Simulation summary

1. amorphous Ga-Zn oxide (Ga:Zn = 2:1), Ga atom (bonded to 4 O; 2.88 Å from the defect) at an O vacancy holding one H (charge +1; as H on metal; the missing O was bonded to 2 Ga and 1 Zn; nearest metals Ga at 1.7 Å, Zn at 3.0 Å, Ga at 3.0 Å, Ga at 3.2 Å and Ga at 3.5 Å): DFT-r2SCAN (remark: such values missed their lab check; a learned potential made the glass; includes a lasting rearrangement of the glass) C_Q(⁷¹Ga) 15.0 MHz, electric field gradient asymmetry parameter 0.71
2. amorphous In-Ga-O with In:Ga = 1:2, Ga atom (neighbours O at 1.92, 1.94, 2.00 and 2.01 Å; H at 1.56 Å; nearest metal Ga at 2.89 Å; 1.56 Å from the defect) at interstitial H (charge -1; as H on metal; nearest metals Ga at 1.6 Å, In at 2.5 Å, Ga at 2.7 Å, Ga at 2.8 Å and In at 3.5 Å): LAK on r2SCAN geometries (remark: such values missed their lab check; a learned potential made the glass; usually not the lowest form at this charge; includes a lasting rearrangement of the glass) C_Q(⁷¹Ga) -13.2 MHz, electric field gradient asymmetry parameter 0.60
3. amorphous Ga-Zn-O with Ga:Zn = 5:1, Ga atom (bonded to 4 O; 3.88 Å from the defect) at an O vacancy holding one H (charge +1; as H on metal; the missing O was bonded to 2 Ga and 1 Zn; nearest metals Ga at 1.8 Å, Ga at 2.2 Å, Zn at 2.4 Å, Ga at 2.9 Å and Ga at 3.1 Å): HSE06 on r2SCAN geometries (remark: such values missed their lab check; a learned potential made the glass; the sign means little, as η is near 1) C_Q(⁷¹Ga) -11.0 MHz
4. amorphous Ga-Zn-O with Ga:Zn = 1:1, Ga atom (bonded to 4 O; 3.95 Å from the defect) at interstitial H (charge -1; as H on metal; nearest metals Zn at 1.7 Å, Zn at 1.7 Å, Ga at 2.6 Å, Ga at 3.0 Å and Zn at 3.4 Å): LAK on r2SCAN geometries (remark: such values missed their lab check; a learned potential made the glass; the structure isn't a minimum in HSE06; usually not the lowest form at this charge) C_Q(⁷¹Ga) 16.3 MHz
5. amorphous In-Ga-Zn oxide (In:Ga:Zn = 1:4:1), Ga atom (bonded to 4 O; 3.22 Å from the defect) at an O vacancy (charge +2; the missing O was bonded to 2 Ga and 1 Zn; nearest metals Ga at 2.2 Å, Zn at 2.5 Å, Ga at 2.9 Å, Ga at 3.0 Å and Ga at 3.2 Å): DFT-r2SCAN (remark: such values missed their lab check; a learned potential made the glass; includes a lasting rearrangement of the glass) C_Q(⁷¹Ga) -24.3 MHz, electric field gradient asymmetry parameter 0.59
6. amorphous In-Ga-O with In:Ga = 1:5, Ga atom (bonded to 4 O at 1.85 to 1.88 Å) (the higher in coupling of 2 such), no defects, quench #5: LAK on r2SCAN geometries (remark: such values missed their lab check; a learned potential made the glass) C_Q(⁷¹Ga) 12.6 MHz
7. amorphous Ga2O3, Ga atom (bonded to 5 O; 2.98 Å from the defect) at an O vacancy (charge 0; the missing O was bonded to 3 Ga; nearest metals Ga at 1.4 Å, Ga at 1.8 Å, Ga at 2.2 Å, Ga at 2.8 Å and Ga at 3.0 Å): DFT-r2SCAN (remark: such values missed their lab check; a learned potential made the glass) C_Q(⁷¹Ga) 14.3 MHz, electric field gradient asymmetry parameter 0.87